Sc2In2GaN5 [C2/m], (100) surface plane, thickness t = 9.2 Å; DFT-r2SCAN; surface formation energy: 2.74 J/m2
Zr8N3O2 [C2/m], (110) surface plane, thickness t = 16.5 Å; vdW-DF3-opt2 (remark: doubtful: it includes the strain energy of another functional's geometry); surface formation energy: 2.04 J/m2
Ta4SiSe8 [F-43m], (001) surface plane, thickness t = 15.5 Å; DFT-PBEsol; surface formation energy: 0.38 J/m2
orthorhombic CoSe2 [Pnnm], (010) surface, 11.4 Å film; BEEF-vdW; surface formation energy: 0.41 J/m2